DFT results

- AuSb2 (space group Pa-3), r2SCAN structure: r2SCAN with spin–orbit coupling v$_F$ (Fermi-surface average) 7.56 ×10⁵ m/s
- gaseous Ru(OAc)2: ωB97M(2)//PBE0-D3(BJ) broken-symmetry singlet–triplet energy difference, E(BS singlet) − E(triplet) 34.9 kJ/mol
- yttrium-doped wurtzite Al$_{0.83}$Sc$_{0.17}$N (2.08% of cation sites), fully relaxed Al$_{39}$Sc$_8$YN$_{48}$ supercell, one special quasi-random structure: LDA (remark: the same calculation in r2SCAN+rVV10 missed its lab check) thickness coupling coefficient kt² 14.6 %
- amorphous SiO$_2$ with 4.1 OH per 100 Å² of surface, reaction O-H* + HfCpCl3 → O-HfCl3* + CpH (HfCpCl3 = trichloro(cyclopentadienyl)hafnium) at a full inhibitor layer of acetic acid (bound by AcOH + OH* → C2H3O2* + H2O; 3.4 per nm²), lateral cell area: 1.45 nm²: r2SCAN+rVV10 (remark: one patch of a glass that a learned potential made; the slab has a lower form) Bader charge of the reacting O atom at the transition state -1.48 e, Bader charge of the reacting H atom at the transition state 0.45 e, Bader charge of the reacting Hf atom at the transition state 2.52 e, Bader charge of the reacting C atom at the transition state -0.27 e
- reaction SiN(CH3)2* + H* → HN(CH3)2* + Si* on Ru/Si-terminated CsCl-type RuSi(110): r2SCAN+rVV10//rev-vdW-DF2 (remark: the same calculation in rev-vdW-DF2 missed its lab check; the saddle is only one stage's, and another may be higher; DFT didn't follow the whole path) activation energy relative to the separately adsorbed reactants 1.74 eV
- monoclinic HfO$_2$ (space group P21/c) with silicon at a cation fraction of 12.5% filling one adjacent cation plane after another, the planes being normal to the polar phase's a axis, no external stress, supercell composition Hf$_{28}$Si$_4$O$_{64}$: PBEsol (remark: not checked against measurements) mean optical dielectric constant 4.81
- clean wurtzite ZnO(10$\bar{1}$0) surface, reaction Zn* + 2 HCl(g) + 2 PEt3(g) → Zn vacancy holding 2 H + ZnCl2(PEt3)2(g) at a top Zn atom (originally bonded to 3 O), lateral cell area of 1.34 nm²: r2SCAN+rVV10 (remark: not checked against measurements) total reaction energy per atom removed -3.60 eV
- a-In–Ga–Zn–O with cation ratio In:Ga:Zn = 1:3:2, O atom (bonded to 1 In and 2 Zn; 3.05 Å from the defect) at an O vacancy (charge +2; the missing O was bonded to 1 In, 1 Ga and 1 Zn; nearest metals Zn at 2.4 Å, In at 2.9 Å, Ga at 3.2 Å, Ga at 3.3 Å and Ga at 3.4 Å): HSE06 on r2SCAN geometries (remark: such values missed their lab check; a learned potential made the glass) ¹⁷O quadrupolar coupling constant C_Q 4.56 MHz
- gas-phase reaction Al(C2H5)2(hfac) → Al(CF2C(O)CHC(CF3)O)(C2H5) + CH3CH2F, hfac: hexafluoroacetylacetonate: optB88-vdW//PBE0-D3(BJ) (remark: not checked against measurements) enthalpy of reaction at 298 K 100.3 kJ/mol
- gas-phase dissociation Si(GeH3)(OMe)3⁻ → Si(GeH3)(OMe)2 + OCH3⁻: ωB97M-V//ωB97X-D3(BJ) (remark: not checked against measurements; the ion is at best metastable) fragmentation energy at 0 K 3.01 eV
- [Zn(C$_2$HO$_4$)(H$_2$O)$_4$]⁺ dissolved in water, octahedral, singlet, ligand bound by 2 carboxyl O, protonated at carboxyl O; ligand, in any protonation state: oxalate: B3LYP-D4/C-PCM with no outer waters Zn–O(carboxy) bond length, shortest 2.073 Å, length of the longest zinc–carboxyl oxygen bond 2.219 Å, shortest Zn–O(aqua) bond length 2.102 Å, length of the longest zinc–water bond 2.135 Å
- TiCl$_2$* → TiCl* + Cl* on the Si/Ti-terminated C54-TiSi$_2$(131) surface (lattice parameters a < b < c): RPBE//rev-vdW-DF2 (remark: the saddle has no imaginary mode on a rigid slab) activation energy (E$_a$) relative to the adsorbed reactant state 1.19 eV